DFT results

According to DFT (PBE), white tin (tin) (under biaxial strain of -1% in the (001) plane) has a strain normal to the (001) plane of 0.578 %.

At the DFT (PBE) level, WO3 (space group P-421m) (+1.5% biaxial strain in the (001) plane) shows a strain normal to the (001) plane of -2.223 %.

At the DFT (PBE) level, Al₂SnO₅ (space group P1̄) (under biaxial strain of -1.6% in the (001) plane) shows a strain normal to the (001) plane of 1.365 %.

At the DFT (PBEsol) level, Re₂WMoO₁₂ (space group P4mm) (under biaxial strain of +1.6% in the (001) plane) shows a strain normal to the (001) plane of -0.843 %.

At the DFT (PBEsol) level, CPb₃ (space group P4̄m2) (under biaxial strain of +3% in the (001) plane) shows a strain normal to the (001) plane of -2.445 %.

At the DFT (r2SCAN) level, chromium niobate (CrNbO₄) (space group I4̄m2) (under biaxial strain of +2% in the (001) plane) shows a strain normal to the (001) plane of -1.869 %.

At the DFT (PBEsol) level, chromium nitride (CrN) (space group I4/mmm) (under biaxial strain of -1% in the (001) plane) shows a strain normal to the (001) plane of 0.286 %.

According to DFT (PBE), CsPbI3 (space group P4/mbm) (+1% biaxial strain in the (001) plane) has a strain normal to the (001) plane of -0.473 %.

At the DFT (r2SCAN) level, α-pentatantalum trisilicide (under biaxial strain of -0.8% in the (001) plane) shows a strain normal to the (001) plane of 0.618 %.

At the DFT (PBE) level, In₂WO₆ (space group P4₂/mnm) (under biaxial strain of -1% in the (001) plane) shows a strain normal to the (001) plane of 0.706 %.

According to DFT (PBEsol), AlZrCN (space group P4/mmm) (under biaxial strain of -1.5% in the (001) plane) has a strain normal to the (001) plane of 1.104 %.

At the DFT (PBEsol) level, ScPb₂NbO₆ (space group Amm2) (under biaxial strain of +2% in the (001) plane) shows a strain normal to the (001) plane of -1.508 %.